Computed values

rev-vdW-DF2 gives an ordered monolayer of the thiol C4H10S (R-SH → RS* + ½ H2, R = butyl) on clean Cu(100) (4.51 molecules per nm², 2 per cell) (remark: not checked against measurements) a work function Φ of the uncoated substrate of 4.81 eV.